Q: What does PBEsol give for MoCo3B2 [P6/mmm]?
A: The calculated Eg is 0.00 eV.

Q: What does rev-vdW-DF2 give for W3MoS8 [Imm2] (at 4 GPa)?
A: The average volume per atom is 16.9 Å^3/atom.

Q: What does r²SCAN+D3(BJ) give for C28H12F4N4O2S2 [P-1] (at 3 GPa) (remark: doubtful: two programs disagree under rVV10)?
A: The orientationally averaged effective hole mass (harmonic average) is 0.969 m0.

Q: What does rev-vdW-DF2 give for Cs2SnClBr5 [I4mm] (remark: doubtful)?
A: The orientationally averaged effective hole mass (harmonic average) is 1.086 m0.

Q: What does PET-OMat-S (machine-learned potential) give for Nb2MoGe2Si4 [C2] (at 6 GPa)?
A: The average volume per atom is 14.5 Å^3/atom.

Q: What does HSE06 give for Ti4CrN5 [I4/mmm]?
A: The net spin moment is 0.21 μB per atom.

Q: What does PET-MAD-S 1.6+D3(BJ) (machine-learned potential) give for ordered Mg0.25Zn0.75Se [P-43m] (fixed MgZn3Po4 cell)?
A: The modulus of rigidity (Hill average) is 10.39 GPa, the Hill-averaged Young's modulus is 23.70 GPa, the elastic stiffness c11 is 32.80 GPa, the elastic stiffness c12 is 0.07 GPa, the elastic stiffness c44 is 7.60 GPa and the Poisson's ratio νH in the Hill approximation is 0.140.

Task: estimate the r2SCAN result for BaSn3O4 [P-62c].
Answer: calculated Eg 2.16 eV

Task: estimate the r2SCAN result for Ir3PtPd [R3m] (at 2.5 GPa).
Answer: average volume per atom 14.5 Å^3/atom

Q: What does r2SCAN give for MoPt3 [Pmmm]?
A: The density of electronic states g(E) within roughly 0.2 eV on either side of the Fermi level is 0.666 states/eV per atom, the mean carrier speed at the Fermi energy is 5.693 10⁵ m/s, the modulus of rigidity (Hill average) is 131.9 GPa, the Hill-averaged Young's modulus is 343.0 GPa, the ΔE relative to Pmmn is 27.36 meV per atom and the Poisson's ratio νH in the Hill approximation is 0.300.

Q: What does ωB97X give for KBiSTe [R3m]?
A: The calculated Eg is 6.30 eV.

Q: What does HSE12s give for BaAuGa2 [Cmcm]?
A: The density of electronic states g(E) within roughly 0.2 eV on either side of the Fermi level is 0.426 states/eV per atom.